{"formula": "BaTiSi3O9", "sg": "P-6c2", "xc": "derived from the study of a defect (r2SCAN, against HSE06's band edges), and from the study of self-trapping (r2SCAN, with the carrier's self-interaction removed)", "energy change on substituting a proton for a hole [eV]": -1.22}
{"formula": "niobium technetium oxide (NbTcO4)", "sg": "Pbcn", "case": "(101) face", "xc": "r2SCAN meta-GGA", "workfunction [eV]": 4.76}
{"formula": "Sc-Ag-Hg compound ScAg3Hg2", "sg": "P2_1/m", "case": "(001) face", "xc": "r2SCAN meta-GGA", "specific surface energy [J m-2]": 0.92}
{"formula": "yttrium hafnium nitride (Y2Hf3N6)", "sg": "C2/m", "xc": "r2SCAN meta-GGA", "net spin moment [μ_B/atom]": 0.00}
{"formula": "Al4Gd3NO11Si", "sg": "F222", "xc": "r2SCAN meta-GGA", "atomic volume [Å^3/atom]": 11.0}
{"formula": "zincblende GaSb", "sg": "F-43m", "xc": "HSE06 hybrid DFT", "calculated minimum direct energy gap [eV]": 0.88, "bandgap calculated with spin–orbit coupling (SOC) [eV]": 0.64, "lab value": "band gap = 0.73 eV (zincblende, 300 K), band gap = 0.75 eV (zincblende, 300 K)"}
{"formula": "Nb5Sb4", "sg": "I4/m", "case": "(110) surface", "xc": "r2SCAN meta-GGA", "remark": "on (110), next to Nb", "E_a(H2(g) dissociative adsorption, r2SCAN) [eV]": 0.47, "r2SCAN H2* dissociation barrier [eV]": 0.81, "E_TS for H2 dissociation in r2SCAN [eV]": 0.47, "r2SCAN dissociative adsorption energy of H2 (adjacent fragments) [eV]": 0.27}
{"formula": "Ti-V-Tc compound TiV2Tc2", "sg": "P4/mmm", "xc": "r2SCAN meta-GGA", "net spin moment [μ_B/atom]": 0.00}
{"formula": "silver gallium tantalum oxide (Ag4GaTa3O12)", "sg": "R-3", "xc": "r2SCAN meta-GGA", "D_calc [g/cm^3]": 8.85, "decomposition energy (negative if stable) [meV/atom]": 61, "cohesive energy E_c [eV per atom]": 5.52, "DOS at the Fermi level [per eV per atom]": 0.27}
{"formula": "ZrBe2", "sg": "I41/amd", "xc": "r2SCAN meta-GGA", "mean E_vac for a set of vacancies [eV]": 2.24}
{"formula": "actinium palladium hydride (Ac3Pd4H12)", "sg": "Im-3m", "xc": "r2SCAN meta-GGA", "formation enthalpy [eV per atom]": -0.47}
{"formula": "yttrium iridium germanide (Y5Ir4Ge10)", "sg": "P4/mbm", "xc": "r2SCAN meta-GGA", "formation enthalpy [eV per atom]": -0.84}